| crystal | case | theory | remark | result |
|---|---|---|---|---|
| low-cristobalite SiO2(101) (single-silanol coverage: 4.9 nm⁻²) | band of the O-H stretch of OH bonded to Hf (the 3rd highest in wavenumber of 3 such; one mode per cell) at the reacting site after the step O-Hf(NEtMe)(OH)2* + H2O → O-Hf(OH)3* + HNEtMe (earlier: Hf(NEtMe)4 binds at O-H and loses NEtMe as HNEtMe, then H2O replaces the grafted group's NEtMe with OH, releasing HNEtMe (twice)), cell area 1.6 nm² | rev-vdW-DF2 | such values missed their lab check in r2SCAN+rVV10; the product may have lower forms | harmonic wavenumber 3683 cm⁻¹ |
| bare Ru(0001) | band of the in-plane vibration of H bonded to three Ru (the lower in wavenumber of 2 such; 3 modes per cell) at the reacting site before the step SiH2* → SiH* + H* (earlier: SiH4 dissociates at its bond to H, then the fragment gives H to the face), 1.0 nm² cell | r2SCAN+rVV10 | such values missed their lab check in r2SCAN+rVV10; one H had left the Si atom beforehand, which the equation doesn't show | harmonic vibrational frequency (intensity-weighted average) 694 cm⁻¹; harmonic wavenumber with deuterium substituted for hydrogen 491 cm⁻¹ |
| pristine Ir(111) | band of the antisymmetric C-H stretch of CH3 bonded to C (4 modes per cell) at the reacting site before the step ZnEt* → Zn* + Et* (earlier: ZnEt2 dissociates at its bond to Et), cell area 1.0 nm² | rev-vdW-DF2 | such values missed their lab check in r2SCAN+rVV10 | harmonic vibrational frequency (intensity-weighted average) 2951 cm⁻¹ |
| bare Mo(110) | band of the symmetric C-H stretch of CH3 bonded to Ga (one mode per cell) at the reacting site after the step GaMe3 → GaMe2* + Me*, 1.1 nm² cell | r2SCAN+rVV10 | such values missed their lab check in r2SCAN+rVV10; the product may have lower forms | harmonic wavenumber 3012 cm⁻¹; anharmonic frequency (Morse estimate) 2883 cm⁻¹; harmonic wavenumber with deuterium substituted for hydrogen 2157 cm⁻¹ |
| indium phosphide (InP) | boron substituting for indium next to hydrogen in an interstitial position, charge -1, C3v symmetry, local vibrational mode: the 5th highest of 7 found about its light atoms, mostly of atoms other than the defect's H and B, degenerate, in a phonon gap | r2SCAN | its lab check passed, but had no case like this; the defect has a further local mode, which wasn't calculated | harmonic wavenumber 283 cm⁻¹ |
| c-AsB | carbon substituting for arsenic next to a boron vacancy defect, charge -1, C3v symmetry, local vibrational mode: the 3rd highest of 5, mostly of atoms other than the defect's C, in a phonon gap | PBEsol at r2SCAN's lattice | its lab check passed, but had no case like this; the ground state's spin is unsure; another spin is lower in r2SCAN | harmonic vibrational frequency (64-site supercell, single k-point) 534 cm⁻¹ |
| aluminum nitride (AlN) | oxygen substituting for nitrogen next to sulfur substituting for nitrogen, charge 0, C1 symmetry, local vibrational mode: the only one, in a phonon gap | RPBE at r2SCAN's lattice | its lab check passed, but had no case like this | harmonic wavenumber 593 cm⁻¹ |
| gallium arsenide (GaAs) | carbon in an interstitial position, charge 0, Cs but nearly C2v symmetry, local vibrational mode: the 2nd highest of 2 | r2SCAN | the ground state's spin is unsure | harmonic wavenumber 716 cm⁻¹; harmonic vibrational frequency (64-site supercell, single k-point) 706 cm⁻¹; harmonic vibrational wavenumber after ¹²C → ¹³C isotopic substitution of the defect's C 690 cm⁻¹ |